{"formula": "ZnEt2 adsorbed on hydroxylated monoclinic HfO2(001), with 7.6 bridging OH per nm²", "case": "0.95 intact molecules per nm²", "xc": "RPBE-D3//r²SCAN+rVV10", "remark": "not checked against measurements", "electronic adsorption energy ΔE_ads, exothermic negative [eV]": -0.91}
{"formula": "gaseous IrOF4", "case": "name: tetrafluorooxoiridium", "xc": "ωB97M-V//ωB97X-D3(BJ)", "ΔE_elec (quartet − doublet) [eV]": 0.22}
{"formula": "4H-silicon carbide", "case": "potassium interstitial defect (Kᵢ)", "xc": "r²SCAN with HSE06 band edges", "remark": "the carriers may be the host's own; a lower state may be missing; a further charge may be stable", "sole stable charge state [e]": 1}
{"formula": "monoclinic gallium(III) oxide", "case": "lithium substituting for gallium (Li_Ga), charge -2, on the Ga site with 6 O at 1.94 to 2.07 Å, atom: Ga with 6 O at 1.87 to 2.16 Å, 3.0 Å from the defect", "xc": "PBEsol ΔSCF on r²SCAN geometries", "remark": "such values missed their lab check, which had only other elements", "Ga 2p core-level shift relative to the same site in the perfect crystal [eV]": -0.94, "Ga 2p core-level shift with respect to the site-averaged pristine bulk value [eV]": -1.01}
{"formula": "AlCl₃ on Si(111) terminated by one F atom per surface Si atom", "case": "0.87 intact molecules per nm²", "xc": "rev-vdW-DF2//r²SCAN+rVV10", "remark": "not checked against measurements; an idealized termination; counts from the monomer, though the vapour can be largely dimers", "electronic adsorption energy ΔE_ads, exothermic negative [eV]": -0.46}
{"formula": "sublimation Ga2(C3H7S)6(s) → Ga2(C3H7S)6(g) (C3H7S has SMILES CC(C)[S-])", "case": "molecular crystal, space group P-1, 1 formula unit per primitive cell, hypothetical packing copied from the Al analogue, an ordered model of a disordered crystal", "xc": "r²SCAN+rVV10//rev-vdW-DF2", "remark": "the same calculation in rev-vdW-DF2 missed its lab check on differences between like compounds", "vibrationless sublimation energy Δ_subE at 0 K [kJ mol⁻¹]": 162.7, "enthalpy of sublimation at 298 K, estimated as the static sublimation energy minus 2RT [kJ mol⁻¹]": 157.7}
{"formula": "diamond (carbon)", "case": "nitrogen-nitrogen pair (N_C–N_C), ground-state configuration in each charge state", "xc": "r2SCAN", "(+1/0) defect level above the top of the valence band [eV]": 0.87, "pressure coefficient of the (+1/0) transition level relative to the valence band maximum [meV/GPa]": 2, "linear pressure coefficient of E_CBM − ε(+1/0) [meV/GPa]": 3}
{"formula": "gas-phase oxidative addition Pt(acac)2 + SiH4 → PtH(SiH3)(acac)2", "case": "acac: acetylacetonate", "xc": "transition-state theory with Eckart tunneling on ωB97M-V//ωB97X-D3(BJ)", "remark": "this method missed its lab check on rates; may be far slower at low pressure", "log10 k at 100 °C (high-pressure limit, k in cm³ molecule⁻¹ s⁻¹)": -27.7, "log10 k at 200 °C (high-pressure limit, k in cm³ molecule⁻¹ s⁻¹)": -24.4, "log10 k at 300 °C (high-pressure limit, k in cm³ molecule⁻¹ s⁻¹)": -22.2, "log10 k at 400 °C (high-pressure limit, k in cm³ molecule⁻¹ s⁻¹)": -20.7}
{"formula": "OH-terminated α-quartz SiO₂(0001) with 9.7 geminal OH groups per nm²", "case": "ordered monolayer of the silanetriol C6H7F9O3Si (O-H* + R-Si(OH)3 → O-Si(OH)2R* + H2O, R = 1H,1H,2H,2H-perfluorohexyl)", "xc": "BEEF-vdW on rev-vdW-DF2 geometries", "remark": "this kind of calculation missed its lab check; the silanes aren't cross-linked", "surface density that minimises the energy per molecule, of the two values 2.44 and 3.25 [molecules/nm²]": 2.44}
{"formula": "amorphous In-Ga-Zn oxide (In:Ga:Zn = 3:1:2)", "case": "O atom (neighbours In at 2.08 Å (which has 5 O), In at 2.08 Å (4 O), In at 2.18 Å (5 O); 3.31 Å from the defect) at an O vacancy (charge +1; the missing O was bonded to 2 In and 1 Ga; nearest metals In at 1.9 Å, In at 2.1 Å, Ga at 2.3 Å, In at 3.3 Å and In at 3.7 Å)", "xc": "r2SCAN", "remark": "a learned potential made the glass; it may ionize in a larger cell; this form is never the stable one in HSE06", "s-projected atomic spin population (PAW sphere) [electrons]": 0.004, "p-orbital spin population in the atom's PAW sphere [electrons]": 0.055}
{"formula": "gaseous Ir(EtCp)(CO)2", "case": "name: dicarbonyl(ethylcyclopentadienyl)iridium", "xc": "ωB97M-V without VV10//ωB97X-D3(BJ)", "remark": "not checked against measurements", "isotropic static electronic polarizability [Å³]": 20.9}
{"formula": "reaction Ru(acac)2(CO)2* + O* → Ru(acac)2(CO)* + CO2* on Ru(0001)", "case": "acac: acetylacetonate", "xc": "harmonic transition-state theory on r²SCAN+rVV10//rev-vdW-DF2", "remark": "the same calculation in rev-vdW-DF2 missed its lab check on barriers; only an estimate, as no saddle converged", "log₁₀(k_1/s⁻¹), forward step, per site with θ = 1 for each adsorbed reactant, T = 200 °C": -2.6, "log₁₀(k_1/s⁻¹), forward step, per site with θ = 1 for each adsorbed reactant, T = 300 °C": 0.1, "log₁₀(k_1/s⁻¹), forward step, per site with θ = 1 for each adsorbed reactant, T = 400 °C": 2.0, "log10(k_rev/s⁻¹) at 300 °C, per site at unit coverages": -0.8}
{"formula": "dissociation of adsorbed Ir(cyclo[CCH₂CH₂CHCHCH₂CH₂CH]) into Ir* and cyclo[CCH₂CH₂CHCHCH₂CH₂CH]* on Ir(111)", "xc": "rev-vdW-DF2", "remark": "this method puts whole depositions too far uphill", "reaction energy E_rxn, non-interacting separate adsorbates [eV]": 1.13}
{"formula": "anatase TiO2", "sg": "I41/amd", "case": "vacancy of Ti next to interstitial H, charge -3, C1 symmetry, local vibrational mode: the 2nd highest of 2, a bend or wag of H across its bond to O", "xc": "r2SCAN", "KE(defect H)/KE(mode)": 0.90, "squared amplitude of the normalised mass-weighted eigenvector on one O atom at a distance of 0.99 Å from the defect H": 0.07, "polar angle θ of the displacement relative to c (defect H) [deg]": 32}
{"formula": "reaction TiCpCl* → Ti(Cp)* + Cl* on Si-terminated C49-TiSi2(021) (axes a < c < b)", "xc": "r²SCAN+rVV10//rev-vdW-DF2", "remark": "this method puts whole depositions too far uphill; the surface itself rearranges", "reaction energy E_rxn, non-interacting separate adsorbates [eV]": -0.27}
{"formula": "bare cubic TaN(100), distorted", "case": "N atom (bonded to 2 C and Si, and to Ta of the surface; one of 2 alike) of intact adsorbed SiMe2(NMe2)2, coverage 0.65 per nm²", "xc": "PBEsol ΔSCF on r²SCAN+rVV10 geometries", "remark": "not checked against measurements; the thin slab distorts; the surface is metastable, as it has a lower form; partly dissociated, with a bond stretched by over 18%; the slab is probably too thin, so it may be 0.4 eV off; the hole is probably overscreened in this small cell", "N 1s core-level shift relative to N bonded to 2 C and Si in gas-phase SiMe2(NMe2)2 after adding the work function of the adsorbate-free surface [eV]": -0.93}
{"formula": "amorphous InGaZnO4 of low density (4.75 g/cm³)", "case": "O atom (bonded to 1 In and 2 Ga; 3.90 Å from the defect) at an O vacancy (charge +2; the missing O was bonded to 1 In and 1 Ga; nearest metals In at 2.4 Å, Ga at 2.5 Å, In at 3.0 Å, Ga at 3.3 Å and Zn at 3.3 Å)", "xc": "LAK on r²SCAN geometries", "remark": "such values missed their lab check; a learned potential made the glass; includes a lasting rearrangement of the glass", "NQCC C_Q for ¹⁷O [MHz]": 5.03}
{"formula": "ScGe", "sg": "Cmcm", "case": "(110) top surface, current in that plane and perpendicular to [001], single crystal with fully diffuse surfaces", "xc": "r²SCAN + a Boltzmann size-effect model", "remark": "not checked against measurements; its bulk resistivity comes from a calculation that missed its lab check", "resistivity at 295 K for a film thickness of 5 nm [μΩ cm]": 59.6, "resistivity at 295 K for a film thickness of 10 nm [μΩ cm]": 48.6, "resistivity at 295 K for a film thickness of 20 nm [μΩ cm]": 42.9}
{"formula": "reaction Al(CH3CH(CH2)CH3)3* + Ti(N(CH3)2)2Cl2* → Al(CH3CH(CH2)CH3)3Cl* + Ti(N(CH3)2)2Cl* on Al-terminated Al3Ti(110)", "xc": "RPBE//rev-vdW-DF2", "E_act vs. separately adsorbed reactants [eV]": 0.14}
{"formula": "gas-phase dissociative electron attachment e⁻ + NEtMe2 → NEtMe + CH3⁻", "case": "parent molecule: ethyldimethylamine", "xc": "PBE0-D3(BJ)//ωB97X-D3(BJ)", "remark": "not checked against measurements", "thermochemical threshold E_th(0 K) [eV]": 3.19}
{"formula": "skutterudite LaOs₄P₁₂", "case": "after r2SCAN structural relaxation", "xc": "HSE06 + Boltzmann transport with a constant mean free path", "remark": "not checked against measurements", "[ρ(B) − ρ(0)]/ρ(0) (orbital, B ⊥ J, mean of three axes, Bλ = 100 T nm) [%]": 0.73, "[ρ(B) − ρ(0)]/ρ(0) (orbital, B ⊥ J, mean of three axes, Bλ = 1000 T nm) [%]": 29, "relative resistivity change from orbital motion in a longitudinal magnetic field, averaged over three axes at Bℓ = 100 T nm [%]": 0.43, "relative resistivity change from orbital motion in a longitudinal magnetic field, averaged over three axes at Bℓ = 1000 T nm [%]": 19}
{"formula": "extra Mg atom in fluorosilicate glass (SiOF) with 7% F", "case": "q = 0, average of the lowest-energy sites of the cells", "xc": "DD-PBE0 on r²SCAN geometries", "remark": "not checked against measurements; the glass is a bond-switching model", "solution energy with a gas-phase Mg atom as reference [eV]": -0.39}
{"formula": "an isolated pair of neutral S and K atoms", "case": "lowest electronic state found, classical scattering by the repulsive part of the potential, by centre-of-mass energy", "xc": "scalar-relativistic ωB97M-V", "remark": "not checked against measurements", "transport cross section at 100 eV [Å²]": 3.41, "transport cross section at 300 eV [Å²]": 1.97, "transport cross section at 1000 eV [Å²]": 0.850, "transport cross section at 3000 eV [Å²]": 0.367}
{"formula": "amorphous phase of In-Ga-Zn-O with 4:2:3 cation stoichiometry", "case": "In atom (neighbours O at 2.01, 2.07, 2.08 and 2.58 Å; H at 1.89 Å; nearest metal Ga at 3.07 Å; 1.89 Å from the defect) at an O vacancy holding one H (charge +1; as H on metal; the missing O was bonded to 2 In and 2 Zn; nearest metals In at 2.0 Å, Zn at 2.2 Å, In at 2.3 Å, Zn at 2.6 Å and In at 3.4 Å)", "xc": "HSE06 ΔSCF on r²SCAN geometries", "remark": "not checked against measurements; a learned potential made the glass; without the cell's charged background, about 0.2 eV higher per unit of positive charge", "ΔBE(In 3d) relative to the In mean in the defect-free film [eV]": 0.54}